Computed values

compound	symmetry	system	functional	WF [eV]
(0001) SnGa2Mn2 surface	P-3m1, no. 164	film thickness 9.9 Å	LDA	4.7